According to transition-state theory on optB88-vdW//r2SCAN+rVV10, tricarbonyl(1,3-cyclohexadiene)ruthenium adsorbed on methylated a-SiO2 representing SiOCH, with surface densities of 2.8 nm⁻² for Si-CH3 and 1.4 nm⁻² for OH (1.45 nm² slab cell, gas phase at 10 Pa) (remark: not checked against measurements; one patch of a glass that a learned potential made; the slab may have a lower form) has a log10(θ) at adsorption-desorption equilibrium for the intact molecule, 250 °C, reactions ignored of -7.1. At the transition-state theory on r2SCAN+rVV10 level, tricarbonyl(trimethylenemethane)ruthenium adsorbed on a full inhibitor layer of trimethylamine (bound by NMe3 → C3H8N* + ½ H2; 3.2 per nm²), less one molecule per cell, on bare Ru(0001) (1.57 nm² cell, gas at 10 Pa) (remark: not checked against measurements; it binds more strongly between the inhibitors; with estimated vibrations) shows a log10(θ) at adsorption-desorption equilibrium for the intact molecule, 250 °C, reactions ignored of -6.6.